Computed values

compound; symmetry; system; method; volume [Å³/atom]
mercury titanate; R-3c; -; DFT (PBEsol); 11.3
ordered W0.5Mo0.5O3; P21; -; SevenNet-0 (machine-learned potential); 14.5
Ba2Ni5Ge4; C2/m; -; PET-OMat-S (machine-learned potential); 19.4
AgInO; P4/mmm; under an applied pressure of 2.5 GPa; DFT (PBE); 17.3
AgPt3Au2; C2; +1.6% biaxial strain parallel to (001); DFT (r2SCAN); 16.5
CsCdClI2; Pmmm; -1% biaxial strain parallel to (010); PET-MAD-S 1.6 (machine-learned potential); 36.8
Al6N5As; Pm; -; DFT (PBEsol); 12.0
ScIn2AlO6; Cm; +1% uniaxial strain along [100]; MACE-MPA-0 (machine-learned potential); 13.1